Formula  System  Theory  Result
polar Pca2₁ phase of Hf$_{0.5}$Zr$_{0.5}$O$_2$ with 6.25 cat.% La and 6.25 cat.% Ta  (001) film, in-plane biaxial strain +2%, a single quasi-random Hf$_{14}$Zr$_{14}$La$_2$Ta$_2$O$_{64}$ configuration  r2SCAN+rVV10  effective coordination of La atoms 6.8; mean bond length at La sites 2.394 Å; effective coordination of Hf atoms 6.4; mean bond length at Hf sites 2.137 Å; effective coordination of Zr atoms 6.6; mean bond length at Zr sites 2.158 Å
lanthanum and vanadium co-doped HfO$_2$, antipolar orthorhombic phase (Pbca), at 9.38% and 9.38% of cation sites, respectively  σ = 0, single SQS configuration, Hf$_{26}$La$_3$V$_3$O$_{64}$  r2SCAN+rVV10  effective coordination of La atoms 6.9; mean bond length at La sites 2.382 Å; effective coordination of Hf atoms 6.7; mean bond length at Hf sites 2.134 Å; effective coordination of V atoms 4.4; mean bond length at V sites 1.840 Å
antipolar orthorhombic Pbca ZrO$_2$ with a lanthanum cation fraction of 12.5% and a compensating oxygen-vacancy concentration of 3.12% of O sites  epitaxially strained to the (111) plane of the polar phase at +2% biaxial strain, in its own lowest-energy orientation, single Zr$_{28}$La$_4$O$_{62}$ SQS  r2SCAN+rVV10  effective coordination of La atoms 7.1; mean bond length at La sites 2.444 Å; effective coordination of Zr atoms 6.5; mean bond length at Zr sites 2.154 Å; effective coordination of O atoms 3.3; mean bond length at O sites 2.169 Å
antipolar orthorhombic Pbca ZrO$_2$ with a lanthanum cation fraction of 6.25% and a compensating oxygen-vacancy concentration of 1.56% of O sites  epitaxially strained to the (001) plane of the polar phase at +3% biaxial strain, in its own lowest-energy orientation, single Zr$_{30}$La$_2$O$_{63}$ SQS  r2SCAN+rVV10  effective coordination of La atoms 6.4; mean bond length at La sites 2.412 Å; effective coordination of Zr atoms 6.6; mean bond length at Zr sites 2.166 Å; effective coordination of O atoms 3.3; mean bond length at O sites 2.169 Å